MnRuSi (Pnma) / r2SCAN / C44 93.9 GPa / C55 73.6 GPa / C66 85.5 GPa
trizinc diborate (P-1, no. 2) / r2SCAN / C45 -14.6 GPa / C46 -2.1 GPa / C56 0.2 GPa
BaSrCa2Au (P4/mmm, no. 123) / r2SCAN / C11 42.8 GPa / C12 11.2 GPa / C13 10.4 GPa / C33 45.0 GPa / C44 9.8 GPa / C66 11.4 GPa
PtAgB (R-3m, no. 166) / r2SCAN / C11 167 GPa / C12 68.6 GPa / C13 115 GPa / C33 224 GPa / C44 52.3 GPa / C14 25.7 GPa